{"formula": "orthorhombic As3Cd2CsMg2", "sg": "Pmmm, No. 47", "case": "Ga on the Cd site (GaCd), sublattice concentration 1/8", "xc": "r²SCAN", "remark": "doubtful", "substitution energy [eV]": 0.59}
{"formula": "Cs2CeCl6", "sg": "Fm-3m", "case": "(111) surface, 12.2 Å film", "xc": "HSE", "ionization energy [eV]": 7.96}
{"formula": "BaCoO3", "sg": "Cmcm", "case": "(010) surface, 9.6 Å film", "xc": "r²SCAN", "largest spin moment on one atom [μB]": 2.020}
{"formula": "AgCuF3", "sg": "Pnma", "case": "(100) surface, 8.3 Å film", "xc": "GGA-PBEsol", "remark": "doubtful: the cells may differ in a second way, such as a distortion that only some of them made, so their differences needn't come from the stated change", "shortest distance between two atoms [Å]": 1.838}
{"formula": "hexagonal GeInLa6Pb", "sg": "P-6, No. 174", "xc": "HSE", "longitudinal speed of sound in a polycrystal [km/s]": 3.096, "transverse speed of sound in a polycrystal [km/s]": 1.524, "elastic Debye temperature [K]": 159.1}
{"formula": "tetragonal Cr2Rh3(101) slab", "sg": "I4/mmm, No. 139", "case": "7.8 Å thick film", "xc": "r²SCAN", "remark": "doubtful: the cells may be in different spin or electronic states, so their differences needn't come from the stated change", "surface energy [J/m2]": 1.88}
{"formula": "rhombohedral AcBr6In2Rb", "sg": "R3, No. 146", "case": "Hg on the In site (HgIn) (site 1 of 2), sublattice concentration 1/6", "xc": "HSE", "calculated widest gap near the Fermi level [eV]": 2.715, "calculated gap between filled and empty levels [eV]": 0.885, "net spin moment of the cell [μB]": 1, "largest spin moment on one atom [μB]": 0.413}
{"formula": "tetragonal Al2GaV5(100) slab", "sg": "I4/mmm, No. 139", "case": "3.7 Å thick film", "xc": "LDA", "remark": "doubtful: it includes the strain energy of another functional's geometry", "surface energy [J/m2]": 2.28}